DFT results

hybrid DFT (HSE06) predicts that interstitial Cu in GaAlSb2 (space group P-4m2) (an ordered alloy) has a distance from the Cu atom to its nearest neighbour, Ga (charge +1) of 2.59 Å.